DFT results

Pm-3m ZrRh3(111) on R-3 La4Ti3O12(0001); r2SCAN+rVV10 with HSE06 band edges (remark: this method failed a lab check: a barrier's change between two metals on one substrate); electron barrier 0.60 eV; hole barrier 3.89 eV